Simulation summary

trigonal CuSb$_2$GaSe$_5$ (space group P3m1, trigonal) by PBE+D3(BJ) -> DOS near E$_F$ (about ±0.2 eV) 0.202 states/eV per atom
monoclinic titanium tantalum vanadium silicide TiTaVSi$_6$ (space group P2, monoclinic), +1% biaxial strain in the (100) plane by PET-MAD-S 1.6 (machine-learned potential) -> energy difference ΔE with respect to the unstrained lattice 3.359 meV per atom, average in-plane stress (σ$_{xx}$ + σ$_{yy}$)/2 (tensile > 0) 3.892 GPa